Q: What does HISS give for tetragonal Ti4CuNi (space group No. 123) (pressure: 4 GPa)?
A: The mean atomic volume is 14 Å3/atom.

Q: What does SevenNet-l3i5 (machine-learned potential) give for tetragonal ZrSiS4 (space group No. 88)?
A: The mean atomic volume is 19 Å3/atom.

Q: What does GGA-PBEsol give for Rh5CuAl6 (space group Cmmm)?
A: The mean atomic volume is 13 Å3/atom.

Task: estimate the GGA-PBEsol result for Pb3SnZn2Te6 (space group P3m1).
Answer: mean atomic volume 29 Å3/atom

Q: What does GGA-PBEsol give for monoclinic Ga4TeSe5 (space group No. 5) (at the lattice parameters of Sc4TeSe5)?
A: The mean NN distance is 2.597 Å and the average distance from the Ga site to its 6 nearest neighbors is 2.729 Å.

Task: estimate the GGA-PBEsol result for orthorhombic In4AlP3Sb2 (space group No. 44) (at the lattice parameters of Ga4AlP3Sb2).
Answer: electron effective mass m* 0.34 m_e

Task: estimate the PBE0@PBE result for cubic Na3CaYSe4 (space group No. 215).
Answer: theoretical direct gap E_g,dir 4.421 eV

Q: What does rVV10 give for monoclinic CH2Br2 (space group No. 15)?
A: The electron effective mass m* is 0.70 m_e.

Task: estimate the rev-vdW-DF2 result for monoclinic Cr2Ga2SeS5 (space group No. 8) (FM).
Answer: net spin moment 0.6 Bohr magnetons per atom

Q: What does r²SCAN give for KVS2O8 (space group C2/m)?
A: The mean atomic volume is 14 Å3/atom.

Task: estimate the HSE06+D3 result for trigonal Al6Se5S (space group No. 156) (-3% (0001) biaxial strain).
Answer: theoretical direct gap E_g,dir 3.254 eV, directionally averaged hole effective mass (harmonic mean) 0.684 m_e, strain-induced change in total energy 18.27 meV atom⁻¹ and mean in-plane stress σ_∥ (positive = tensile) -4.054 GPa

Q: What does GGA-PBEsol give for Ti4MoCu3 (space group P4/mmm) (-2.4% uniaxial strain along [100])?
A: The density of states within about 0.2 eV of the Fermi energy is 1.023 states/eV per atom, the spin polarization near E_F is -0.14 %, the maximum atom-resolved spin moment is 0.548 μ_B, the strain-induced change in total energy is 2.674 meV atom⁻¹ and the uniaxial stress (+ tensile, − compressive) is -2.305 GPa.